{"formula": "tetragonal KPt₂As₂", "sg": "I4/mmm, #139", "case": "on the lattice of KCo2As2", "xc": "DFT-r2SCAN", "remark": "without LO-TO splitting", "highest Γ-point phonon frequency [cm-1]": 266}
{"formula": "tetragonal Na₂Mg₂AsSb", "sg": "P4mm, #99", "xc": "N12", "remark": "without LO-TO splitting", "highest Γ-point phonon frequency [cm-1]": 296}
{"formula": "MgZr3N", "sg": "Pm-3m", "xc": "DFT-PBEsol", "remark": "without LO-TO splitting", "highest Γ-point phonon frequency [cm-1]": 542}
{"formula": "triclinic KB₃S₅", "sg": "P1, #1", "case": "-2.4% uniaxial strain along [010]", "xc": "DFT-r2SCAN", "remark": "without LO-TO splitting", "highest Γ-point phonon frequency [cm-1]": 975}